DFT results

We ran HSE12s on I replacing Te in ordered Hf₀.₇₅Ti₀.₂₅Se₁.₅Te₀.₅ (P2/m, no. 10) (substituted fraction x = 1/4) and found that its density of states N(E) averaged over approximately EF ± 0.4 eV is 0.251 states/eV per atom. We ran r2SCAN+SOC on Pd substituting for In in InTe (Fm-3m) (1 in 27) and found that its density of states N(E) averaged over approximately EF ± 0.4 eV is 0.431 states/eV per atom. When a neutral Y interstitial in YIrBi (P31m) (27-atom cell) is calculated with r2SCAN+D3(BJ), the density of states N(E) averaged over approximately EF ± 0.4 eV is 0.396 states/eV per atom. When a neutral Ga interstitial in Hf2GaN (P63/mmc) (32-atom cell) is calculated with PBEsol, the density of states N(E) averaged over approximately EF ± 0.4 eV is 0.324 states/eV per atom. When a neutral Nb vacancy in NbTi2Si3C6 (P3m1) (48-atom cell) is calculated with r2SCAN+SOC, the density of states N(E) averaged over approximately EF ± 0.4 eV is 0.130 states/eV per atom. When a neutral Mo vacancy (site 4 of 7) in WMo7N4 (Pmm2) (24-atom cell) is calculated with PBEsol, the density of states N(E) averaged over approximately EF ± 0.4 eV is 0.558 states/eV per atom. We ran r2SCAN+D3(BJ) on V2CuGa (P21/m) and found that its density of states N(E) averaged over approximately EF ± 0.4 eV is 0.606 states/eV per atom. We ran SCAN+rVV10 on D019 Co₃W (P6₃/mmc, no. 194) and found that its density of states N(E) averaged over approximately EF ± 0.4 eV is 0.571 states/eV per atom, its DOS spin polarization near EF is 3.04 % and its max. atomic spin moment ms is 0.692 μ_B. When Rh₃Nb (Pm3̄m, no. 221) is calculated with AM05, the density of states N(E) averaged over approximately EF ± 0.4 eV is 0.633 states/eV per atom. We ran PBEsol on O replacing C in Mo₂SrSi₂C (P4/mmm, no. 123) (substituted fraction x = 1/4) and found that its density of states N(E) averaged over approximately EF ± 0.4 eV is 0.522 states/eV per atom. We ran HSE06+D3(BJ) on PtHfSe₃Te (C2/m, no. 12) and found that its density of states N(E) averaged over approximately EF ± 0.4 eV is 0.089 states/eV per atom. We ran HSE12s on Pd replacing Ni (site 3 of 5) in Ni₉Co₃Fe₄ (P4̄m2, no. 115) (11.1% Pd substitution) (remark: doubtful: the cell isn't fully relaxed) and found that its density of states N(E) averaged over approximately EF ± 0.4 eV is 0.291 states/eV per atom, its DOS spin polarization near EF is -18.71 %, its total magnetic moment per cell is 27.97 μ_B and its max. atomic spin moment ms is 3.611 μ_B. We ran HISS on Co₄TaNb₂TiSi₄ (Pmm2, no. 25) and found that its density of states N(E) averaged over approximately EF ± 0.4 eV is 0.466 states/eV per atom. When Al₃PtIrMo₃ (R3, no. 146) is calculated with HSE06, the density of states N(E) averaged over approximately EF ± 0.4 eV is 0.606 states/eV per atom. We ran r²SCAN on Sb replacing Si (next to 2 Ag and 1 Si) in Ag₂Y₃Si₄ (C2/m, no. 12) (substituted fraction x = 1/12) and found that its density of states N(E) averaged over approximately EF ± 0.4 eV is 0.346 states/eV per atom. When Zr3TiTe8 (C2/m) is calculated with optB88-vdW, the density of states N(E) averaged over approximately EF ± 0.4 eV is 0.370 states/eV per atom.